DFT results

Task: estimate the transition-state theory on ωB97M-V//r2SCAN+rVV10 result for the reaction Ru(C6H6)(chd·H)* + H2 → Ru(chd·H)(H2)* + C6H6 (with the co-reactant's H-H bond parted) on amorphous HfO2 with 6.7 OH per nm², carrying the product of O-H* + Ru(C6H6)(chd) → O-Ru(C6H6)(chd·H)* (1.19 nm² cell, gas at 10 Pa) (remark: not checked against measurements; a lower path may exist; a structure isn't fully relaxed; one patch of a glass that a learned potential made; the saddle may be that of another motion; with estimated vibrations).
Answer: log10 of the rate constant of the reaction from the adsorbed state in s⁻¹ (250 °C) -3.9

Task: estimate the transition-state theory on HSE06-D3(BJ)//r2SCAN+rVV10 result for the reaction [C2H3O2]* + MoCp2H2 → H* + [C2H3O2]MoH(C5H5)2 (MoCp2H2 = bis(cyclopentadienyl)dihydridomolybdenum) at a full inhibitor layer of acetic acid (bound by AcOH + NH2* → C2H3O2* + NH3; 4.3 per nm²) on non-crystalline Si3N4 with 4.3 surface NH2 and 4.3 surface NH per square nanometer (A = 1.16 nm², P = 10 Pa) (remark: not checked against measurements; its edge-sharing tetrahedra may be unusually reactive; one patch of a glass that a learned potential made; the slab has a lower form; with estimated vibrations).
Answer: log10 of the rate constant of the reaction from the adsorbed state in s⁻¹ (250 °C) -19.7

Q: What does transition-state theory on rev-vdW-DF2//r2SCAN+rVV10 give for the reaction O-[C3H9Si]* + MoO2(acac)2 → O-MoO(acac)2(O[C3H9Si])* (MoO2(acac)2 = bis(acetylacetonato)dioxomolybdenum) at a full inhibitor layer of (dimethylamino)trimethylsilane (bound by SiMe3(NMe2) + H* → SiC3H9* + C2H7N; 2.7 per nm²) on amorphous Al2O3 with 7.2 OH per nm² (1.11 nm² cell, gas at 10 Pa) (remark: not checked against measurements; one patch of a glass that a learned potential made; the slab has a lower form; with estimated vibrations)?
A: The log10 of the rate constant of the reaction from the adsorbed state in s⁻¹ (250 °C) is -7.8.

Task: estimate the transition-state theory on HSE06-D3(BJ)//r2SCAN+rVV10 result for the reaction Ru(tmm)(CO)3 → Ru(tmm)(CO)2* + CO (Ru(tmm)(CO)3 = tricarbonyl(trimethylenemethane)ruthenium) at a full inhibitor layer of butanethiol (bound by BuSH + OH* → C4H9S* + H2O; 4.1 per nm²), less one molecule per cell, on amorphous MoO3 with 4.1 × 10¹⁴ OH/cm² (model of Mo native oxide) (A = 1.46 nm², P = 10 Pa) (remark: not checked against measurements; from a constrained structure, not a true saddle; one patch of a glass that a learned potential made; with estimated vibrations).
Answer: log10 of the rate constant of the reaction from the adsorbed state in s⁻¹ (250 °C) -7.6

Task: estimate the transition-state theory on optB88-vdW//r2SCAN+rVV10 result for the reaction Hf(NMe2)4 → C8H23HfN4* + H* (by C-H scission; Hf(NMe2)4 = tetrakis(dimethylamido)hafnium) at a full inhibitor layer of pyridine (bound by pyridine → C5H4N* + H*; 3.8 per nm²) on bare C54 TiSi2(001) surface (A = 1.57 nm², P = 10 Pa) (remark: not checked against measurements; the slab has a lower form; with estimated vibrations).
Answer: log10 of the rate constant of the reaction from the adsorbed state in s⁻¹ (250 °C) -13.5, log10 of the reverse rate constant in s⁻¹ (250 °C) 4.9 and log10 of the reaction probability per collision (250 °C) -24.7

Task: estimate the transition-state theory on rev-vdW-DF2//r2SCAN+rVV10 result for the reaction [C3H7O]* + Ru(tmm)(CO)3 → [C3H7O]Ru(tmm)(CO)2* + CO (Ru(tmm)(CO)3 = tricarbonyl(trimethylenemethane)ruthenium) at a full inhibitor layer of isopropanol (bound by iPrOH → C3H7O* + ½ H2; 5.0 per nm²) on bare TiN(100) (1.78 nm² cell, gas at 10 Pa) (remark: not checked against measurements; from a constrained structure, not a true saddle; its electronic state is in doubt; with estimated vibrations).
Answer: log10 of the rate constant of the reaction from the adsorbed state in s⁻¹ (250 °C) -47.9

Task: estimate the transition-state theory on optB88-vdW//r2SCAN+rVV10 result for the reaction MoCl5 → MoCl4* + Cl* at a full inhibitor layer of benzenethiol (bound by PhSH → C6H5S* + ½ H2; 2.0 per nm²), less one molecule per cell, on bare molybdenum(110) (A = 1.54 nm², P = 10 Pa) (remark: not checked against measurements; its electronic state is in doubt; with estimated vibrations).
Answer: log10 of the rate constant of the reaction from the adsorbed state in s⁻¹ (400 °C) 12.4

Q: What does transition-state theory on rev-vdW-DF2//r2SCAN+rVV10 give for the reaction MoOCl4 → MoOCl3* + Cl* (opening one of the surface's Si-O bonds) on α-cristobalite SiO2(101) with 4.9 Cl per nm² (1.63 nm² cell, gas at 10 Pa) (remark: this method missed its lab check on sticking probabilities; a lower path may exist; with estimated vibrations)?
A: The log10 of the rate constant of the reaction from the adsorbed state in s⁻¹ (250 °C) is -21.5.